DFT results

PBEsol gives In4As3Bi (Amm2, No. 38) a Hill-averaged shear modulus G_H of 21.36 GPa, a Hill-averaged Young's modulus of 55.90 GPa, a ν_H of 0.309, a polycrystalline P-wave velocity of 3.561 km/s, a polycrystalline transverse sound velocity of 1.874 km/s and a Debye characteristic temperature from elastic data of 199.7 K.